Computed values

r²SCAN run on spinel CdAl₂Se₄ finished: ΔE_hull = 58 meV atom⁻¹, cohesion energy = 3.54 eV/atom, density = 4.99 g/cm3; vs expt.: density 5.13 g/cm³ (spinel, high-pressure phase, made at 4.5 GPa and 400 C, X-ray density)
r²SCAN run on ZrZnAl (space group P-6m2) finished: plasma frequency = 3.92 eV, root mean square (RMS) electron velocity on the Fermi surface = 5.50 ×10⁵ m/s, interconnect figure of merit ρλ = 18.0 ×10⁻¹⁶ Ω m², min. plasma freq. = 2.81 eV, largest principal value of ωp = 5.50 eV, ρ × λ (best axis) = 9.58 ×10⁻¹⁶ Ω m²
r²SCAN run on La₂YMg₆ (space group P6/mmm) finished: interband ε2 at 0.5 eV = 75, interband ε2 at 0.75 eV = 54, interband ε2 at 1 eV = 45, interband ε2 at 1.25 eV = 36, interband ε2 at 1.5 eV = 27, interband ε2 at 2 eV = 17
r2SCAN+rVV10 run on CH7N3O4S (space group P21/c) finished: electron effective mass at 3° from the a axis = 1.9 m_e, electron effective mass me* along the b direction = 3.1 m_e, electron effective mass at 3° from the normal to the ab plane = 6.3 m_e
r2SCAN+rVV10 run on Sr₂Au₂SbAs (space group P-6m2) finished: Au–As nearest-neighbor distance = 2.65 Å, Au–Sb nearest-neighbor distance = 2.65 Å, Sr–As nearest-neighbor distance = 3.36 Å
HSE run on LiAgZrF₆ (space group P-31c) finished: theoretical smallest valence-to-conduction band separation at the same k-point = 5.50 eV, theoretical electronic band gap Eg with SOC included = 5.38 eV
r²SCAN run on Ba₄Mg₃Ag (space group P4/mmm) finished: bulk modulus B0 = 18 GPa
r²SCAN run on RhZn₃ (space group Pm-3m) finished: density of states at the Fermi energy = 0.47 per eV per atom
r2SCAN+rVV10 run on Cs6SCl2 (space group Pnnm) finished: heat of formation = -1.38 eV/atom
r²SCAN run on Sc₂Ir₅SnSi₂ (space group P4/mbm) (remark: metallic, and in good metals electrons carry most of the heat) finished: Pugh's ratio B/G = 1.95, compressional wave velocity = 5.31 km/s, shear sound velocity = 2.93 km/s, average speed of sound = 3.26 km/s, Debye temp. = 388 K, κL,min = 0.99 W m-1 K-1
r²SCAN run on Y₃HfRu₄ (space group R-3m) finished: DOS at EF with SOC = 0.55 per eV per atom, SOC-corrected cohesive energy = 5.76 eV/atom
r2SCAN+rVV10 run on BaTeSe₃ (space group P2₁/c) (remark: metallic, and in good metals electrons carry most of the heat) finished: Pugh's ratio B/G = 2.06, compressional wave velocity = 3.02 km/s, shear sound velocity = 1.64 km/s, average speed of sound = 1.83 km/s, Debye temp. = 175 K, κL,min = 0.36 W m-1 K-1
r2SCAN+rVV10 shifted to the HSE06 gap run on Hg2As3Br (space group C2/c) finished: long-wavelength refractive index = 3.35, optical dielectric constant = 11.2, refractive index at a wavelength of 589 nm = 4.45, optical anisotropy Δn in the long-wavelength limit = 0.240, birefringence at 589 nm = 0.790, direct absorption onset at α = 1 μm⁻¹ = 1.85 eV
r2SCAN+rVV10 run on Nd₃CuSnSe₇ (space group P6₃) finished: V/N = 25.2 Å^3/atom
r2SCAN shifted to the HSE06 gap run on Ag₂GeF₆ (space group P2₁/c) finished: direct absorption onset at α = 1 μm⁻¹ = 4.88 eV, theoretical excess of the optical onset over the energy gap = 0.66 eV, direct absorption onset at α = 10 μm⁻¹ = 7.66 eV, α_direct at λ = 589 nm = 0.00 per μm, ideal solar cell efficiency η (thickness L = 0.5 μm, direct absorption) = 0.0 %
r²SCAN run on Ag₂GaAl₂ (space group P-3m1) finished: resistivity × MFP, worst axis = 13.8 ×10⁻¹⁶ Ω m²
r²SCAN run on Zr₆CuGa₂ (space group P-62m) finished: mean net atomic charge of Zr from Bader analysis = 0.85 e, mean net atomic charge of Cu from Bader analysis = -1.85 e, mean net atomic charge of Ga from Bader analysis = -1.64 e
r2SCAN+rVV10 run on TlBi₅S₈ (space group Cm) finished: S 3p orbital occupancy per atom = 4.7, barycentre of the filled part of the S 3p band referenced to the valence band edge Ev = -2.24 eV
r²SCAN run on FeRhPd₂Pt₂ (space group Pmc2₁) finished: density of states at the Fermi energy = 0.80 per eV per atom
r²SCAN run on Na₃MgF₆ (space group R-3) finished: Mg–F nearest-neighbor distance = 1.96 Å, Na–F nearest-neighbor distance = 2.25 Å
r²SCAN run on Hf2Mn4Al3C3 (space group C2/c) finished: mean net atomic charge of Hf from Bader analysis = 1.71 e, mean net atomic charge of Mn from Bader analysis = 0.32 e, mean net atomic charge of Al from Bader analysis = 0.04 e, mean net atomic charge of C from Bader analysis = -1.61 e
r²SCAN run on CaPt₄Sn₂ (space group P4₂/mnm) finished: Pt 5d orbital occupancy per atom = 9.1, DOS-weighted average of E − EF over occupied Pt 5d states = -3.43 eV, Sn 5s orbital occupancy per atom = 1.5, DOS-weighted average of E − EF over occupied Sn 5s states = -8.48 eV, Sn 5p orbital occupancy per atom = 2.9, DOS-weighted average of E − EF over occupied Sn 5p states = -4.16 eV
r2SCAN+rVV10 run on CsRbAu₄P₂ (space group I-4m2) finished: energy spacing of the two uppermost valence bands = 0.00 eV
r2SCAN+rVV10 run on Ca₂AuBi (space group Fm-3m) finished: ΔE_hull = 41 meV atom⁻¹, cohesion energy = 3.62 eV/atom, density = 7.57 g/cm3, formation enthalpy with spin-orbit coupling = -0.898 eV/atom